When Sr2MgReO6 (C2/m) is calculated with r²SCAN, the net magnetization is 0.1 μB/atom. When Hf4PdGa (P4/mcc, no. 124) is calculated with r²SCAN, the net magnetization is 0.0 μB/atom. We ran r²SCAN on NaCa6TiSi4O16(O2) (P-1) and found that its net magnetization is 0.0 μB/atom. When Na2CeAcTe4 (P2/m, no. 10) is calculated with r2SCAN+rVV10, the net magnetization is 0.0 μB/atom. When Sr2AlUO6 (Fm-3m) is calculated with r2SCAN+U, the net magnetization is 0.0 μB/atom. When LaCo3Ni2 (P6/mmm, no. 191) is calculated with r²SCAN, the net magnetization is 0.8 μB/atom. When VMn4Co10Ge5 (R-3m) is calculated with r²SCAN, the net magnetization is 1.2 μB/atom. We ran r²SCAN on FeCoIrGa (F-43m, no. 216) and found that its net magnetization is 1.2 μB/atom. We ran r²SCAN on La6Zn2N (P21/c, no. 14) and found that its net magnetization is 0.1 μB/atom. When Co3GeN (Cmcm) is calculated with r²SCAN, the net magnetization is 0.0 μB/atom. We ran r2SCAN+rVV10 on C5H5CuN3O6 (C2/c, no. 15) and found that its net magnetization is 0.0 μB/atom. We ran r²SCAN on Y2MnFeSi2 (P-4m2, no. 115) and found that its net magnetization is 0.0 μB/atom.